First-principles data

crystal & symmetry & theory & remark & result \\
\hline
Mo$_2$SSe$_3$ & Pmn2$_1$ & GFN1-xTB (tight binding) & doubtful: it relaxed to a cell whose proportions differ from the given one's by over 8% & volume 19.6 Å³/atom \\
LiVS2 & P-3m1 & AM05 & not the ground state; doubtful: it relaxed to a cell whose proportions differ from the given one's by over 8% & density of states within about 0.2 eV of the Fermi level 0.436 states/eV per atom; mean Fermi velocity 2.918 10⁵ m/s; largest spin moment on one atom 0.000 μB \\